Sc$_8$C$_3$O$_3$N (R$\bar{3}$m) / r2SCAN / elastic tensor component C$_{11}$ 338 GPa / elastic tensor component C$_{12}$ 83.4 GPa / elastic tensor component C$_{13}$ 74.3 GPa / elastic tensor component C$_{33}$ 307 GPa / elastic tensor component C$_{44}$ 108 GPa / elastic tensor component C$_{14}$ 13.1 GPa
AgRhSe$_2$ (P6$_3$/mmc) / r2SCAN / elastic tensor component C$_{11}$ 111 GPa / elastic tensor component C$_{12}$ 45.5 GPa / elastic tensor component C$_{13}$ 59.3 GPa / elastic tensor component C$_{33}$ 215 GPa / elastic tensor component C$_{44}$ 4.7 GPa